Li2HgHF6 in C2/m; r2SCAN meta-GGA; m*h (21° off [101]): 2.9 m₀; mh* (∥ b): 4.6 m₀
NpK2S4 in I4/mmm; r²SCAN+rVV10; effective hole mass parallel to the ab plane: 1.0 m₀; hole effective mass along [001]: 0.84 m₀
SrI2·2H2O in C2/c; r2SCAN meta-GGA; hole effective mass along [001]: 0.39 m₀; mh* (∥ b): 2.4 m₀; effective mass of holes normal to the (100) plane: 16 m₀
Ta2O3(SO3)2 in P21/c; r2SCAN meta-GGA; hole effective mass at 5° from the a axis: 5.5 m₀; mh* (∥ b): 8.2 m₀; hole effective mass mh* at 5° from the (001) normal: 18 m₀
Fe3CaF9 in P21/m; r²SCAN+U; m*h (22° off [10−1]): 47 m₀
Ti2CaO5 in Pmmn; r2SCAN meta-GGA; mh* (∥ b): 1.5 m₀; hole effective mass along a: 5.3 m₀; hole effective mass along [001]: 16 m₀
NbOsRbO6 in Cm; r2SCAN meta-GGA; hole effective mass mh* at 10° from [001]: 0.68 m₀; hole effective mass at 10° from the a* axis: 7.9 m₀; mh* (∥ b): 10 m₀
Ba3VBS7 in Pnma; r²SCAN+rVV10; mh* (∥ b): 0.46 m₀; hole effective mass along a: 11 m₀; hole effective mass along [001]: 11 m₀
Ga3CoNa3O8 in R-3m; r²SCAN+U; effective hole mass parallel to the ab plane: 1.7 m₀
stannite CoCu2GeSe4; r2SCAN meta-GGA; effective hole mass parallel to the ab plane: 0.73 m₀; hole effective mass along [001]: 4.2 m₀
RbCs4I5 in Immm; r²SCAN+rVV10; hole effective mass along a: 2.9 m₀; mh* (∥ b): 2.9 m₀; hole effective mass along [001]: 3.3 m₀
MnTiP2O8 in R3; r²SCAN+U; effective hole mass parallel to the ab plane: 43 m₀